Computed values

Crystal, Space group, Case, Method, Remark, Result
ZrHfO4, "Pc, no. 7", "Ti–Y defect pair (TiHf–YZr), atomically ordered alloy", r2SCAN, the host may rearrange around Ti_Hf–Y_Zr(+1), pair binding energy for (Ti_Hf–Y_Zr)^+1 formed from Ti_Hf^+1 + Y_Zr^0 (positive if bound) 0.20 eV
MoO0.513S1.487, "R3m, no. 160", randomly substituted solid solution, r2SCAN+rVV10, -, average nearest-neighbor distance d(Mo–S) 2.40 Å; average nearest-neighbor distance d(Mo–O) 2.05 Å
NbTa2Se2S4, "Cm, no. 8", -, r2SCAN+rVV10, -, magnitude of the Nb spin magnetic moment with spin-orbit coupling 0.51 Bohr magnetons
Sr4BiI5, C2/m, C on Bi's site, r2SCAN+rVV10 with HSE06 band edges, further charges may be stable, emission linewidth at 300 K for electron capture by the 0 charge state 0.35 eV